Task: estimate the r²SCAN+rVV10 result for Ta2SiCS4 [P-3m1, No. 164].
Answer: volume 16.8 A^3/atom

Q: What does PBEsol, at 300 K with vibrations give for Mg2Ir5BeB2 (magnesium iridium beryllium boride) [P4/mbm, No. 127]?
A: The mean atomic volume at T = 300 K from the PBEsol functional with lattice vibrations is 12.21 A^3/atom.

Task: estimate the r²SCAN+rVV10, averaged at 300 K result for chalcopyrite CuBSe2 [I-42d, No. 122].
Answer: avg. m_h* 0.56 m_0

Task: estimate the r²SCAN+rVV10 result for RbNaTe (rubidium sodium telluride) [P-62m, No. 189].
Answer: ground-state exciton binding energy including lattice screening 0.0783 eV, phonon-screened radius of the lowest exciton 13.2 angstrom, upper phonon energy cutoff capturing nine-tenths of the lattice contribution to screening 20 meV, phonon-screening-induced relative reduction in E_b of the lowest exciton 46 % and ratio E_b/ħω_ph for the direct exciton and the highest-frequency polar phonons 3.90

Task: estimate the r²SCAN result for ScNbB4 [Immm].
Answer: calculated energy band gap 0.00 eV

Task: estimate the r²SCAN, from the optical spectrum result for MoI4F2 [I4/mmm, No. 139].
Answer: free-carrier plasma energy 1.22 eV

Task: estimate the r²SCAN+rVV10 result for BaIr2As2 (barium iridium arsenide) [I4/mmm, No. 139].
Answer: volume 21.2 A^3/atom

Q: What does r²SCAN give for NiCuAl2Si2 (nickel copper aluminum silicide) [I-42d, No. 122]?
A: The net spin moment is 0.00 μB/atom.

Q: What does r²SCAN+rVV10 give for CsBiCdSeS2 [Cmcm, No. 63]?
A: The crystallographic density D_x is 5.41 g/cc, the energy relative to competing phases is 44 meV/atom and the cohesive energy E_c is 3.10 eV atom⁻¹.

Task: estimate the r²SCAN result for Cs2Pb2ClF5 [P4mm].
Answer: volume 25.5 A^3/atom

Q: What does GGA-PBE give for GaSnAsS [R3m]?
A: The net spin moment is 0.00 μB/atom.

Q: What does anisotropic Eliashberg theory in PBEsol give for Th2PtSi3 [Imm2]?
A: The superconducting critical temperature T_c (anisotropic Migdal–Eliashberg) is 0.0 K.

Task: estimate the r²SCAN result for Ce2MgNi2 [P4/mbm].
Answer: calculated energy band gap 0.00 eV

Q: What does r²SCAN give for intermetallic LaAu2In2 [P4/nmm, No. 129]?
A: The formation energy per atom is -0.68 eV atom⁻¹.

Q: What does r²SCAN give for RbBeSb [P63/mmc]?
A: The formation energy per atom is -0.34 eV atom⁻¹.

Task: estimate the r²SCAN with the coupling to phonons result for hexagonal antiperovskite NaBa3N.
Answer: electronic heat capacity coefficient γ_el (r2SCAN functional) 9.84 mJ/(mol K²)

Q: What does r²SCAN give for NaSr3BiO6 (sodium strontium bismuth oxide) [R-3c, No. 167] (remark: without LO-TO splitting)?
A: The maximum zone-center phonon frequency (no LO-TO splitting) is 597 1/cm.

Task: estimate the PBEsol, from the Fermi surface result for LaCu4PO [Cmcm].
Answer: average plasma frequency 3.66 eV

Q: What does r²SCAN give for InTi4N3 [P63/mmc]?
A: The energy relative to competing phases is 14 meV/atom, the cohesive energy E_c is 6.01 eV atom⁻¹ and the electronic density of states at the Fermi level N(E_F) is 0.18 per eV per atom.

Q: What does r²SCAN give for BaMgTa2O6 (barium magnesium tantalum oxide) [R3, No. 146] (remark: the magnetic order is undecided)?
A: The largest atomic magnetic moment is 0.18 μB, the saturation magnetisation μ_0M_s is 0.07 T, the magnitude of the spin polarisation of the Fermi-level density of states is 16 % and the min(E_non-FM) − E_FM is 0.0 meV per magnetic atom.

Q: What does r²SCAN give for NaTlAg2Cl4 (sodium thallium silver chloride) [Pmmm, No. 47]?
A: The optical dielectric constant is 3.91, the frequency of the lowest-lying optical mode is -88 1/cm and the maximum phonon frequency ω_max at Γ (with NAC) is 254 1/cm.

Q: What does r²SCAN+rVV10 give for Rb2H(OH) [Cm, No. 8]?
A: The crystallographic density D_x is 3.31 g/cc, the energy relative to competing phases is 22 meV/atom and the cohesive energy E_c is 2.80 eV atom⁻¹.

Q: What does an independent-particle absorption spectrum with spin-orbit coupling (r²SCAN, with HSE06's shift) give for RbKBr6 (rubidium potassium bromide) [P2/m, No. 10] (gap: HSE06, wavelength: 589, thickness: 500)?
A: The calculated blueshift of the optical absorption onset from the electronic band gap, spin–orbit effects included is 0.20 eV, the real part of the complex refractive index at 589 nm including spin-orbit effects is 2.11 and the birefringence Δn at 589 nm including spin-orbit coupling is 0.736.

Task: estimate the r²SCAN+rVV10 result for TlInCl2 (thallium indium chloride) [Amm2, No. 38].
Answer: crystallographic density D_x 5.61 g/cc, energy relative to competing phases 26 meV/atom and cohesive energy E_c 3.01 eV atom⁻¹

Q: What does optB86b-vdW give for InAlO3 [R3m]?
A: The crystallographic density D_x is 5.71 g/cc and the energy relative to competing phases is 43 meV/atom.

Task: estimate the r²SCAN result for Na5SiP3 [C2/m, No. 12].
Answer: crystallographic density D_x 2.08 g/cc, energy relative to competing phases 29 meV/atom and cohesive energy E_c 2.76 eV atom⁻¹

Task: estimate the r²SCAN's bands with HSE06's correction to the gap (with spin-orbit coupling) result for double perovskite barium zinc tungstate (temperature: 300, carriers: holes, doping: 19).
Answer: calculated band-gap energy (incl. SOC) 4.51 eV

Task: estimate the HSE result for PbTeO3 (lead tellurite) [Cc, No. 9].
Answer: calculated minimum direct band gap 4.10 eV

Q: What does r²SCAN+rVV10 give for Cs2ReI6 (cesium rhenium iodide) [Fm-3m, No. 225]?
A: The m_h* along the lightest direction is 1.13 m_0, the highest hole effective mass in any crystal direction is 1.13 m_0, the hole DOS mass is 2.86 m_0, the energy separation between the highest and second-highest valence bands at the VBM k-point is 0.02 eV, the closest approach in energy of the top valence band to the next lower band around the VBM is 0.00 eV and the magnitude of the exchange splitting of the valence band edge is 0.00 eV.

Task: estimate the an independent-particle absorption spectrum (r²SCAN+rVV10, shifted to HSE06's gap) result for K2Te2 (potassium ditelluride) [P-62m, No. 189].
Answer: Δn(589 nm) 1.208, refractive index at 589 nm 2.40 and calculated offset of the absorption edge above E_g 2.01 eV

Task: estimate the r²SCAN+rVV10 result for LaTcOsGe2 (lanthanum technetium osmium germanide) [I-4m2, No. 119].
Answer: La EFG V_zz -20.14 10²¹ V/m², La quadrupolar asymmetry parameter η_Q 0.00 and frequency of the ¹³⁹La ±5/2 ↔ ±7/2 NQR transition 21.50 MHz

Task: estimate the HSE result for Cs2Pb2O3 (cesium lead oxide) [R-3m, No. 166].
Answer: calculated minimum direct band gap 2.09 eV, crystallographic density D_x 6.22 g/cc and energy relative to competing phases 13 meV/atom